Computed values

[TASK] an O vacancy near the interface of nitrided SiO2 on the polar faces of 4H-SiC, 2.3 Å into the amorphous SiO2 from interface 2, the C face, (000-1), of 4H-SiC against nitrided SiO2, at a site bonded to 2 Si (remark: one site in one model; not converged with the cell's size; the same calculation in HSE06 missed its lab check): transition level above valence band of 4H-SiC (+2/0) = 0.55 eV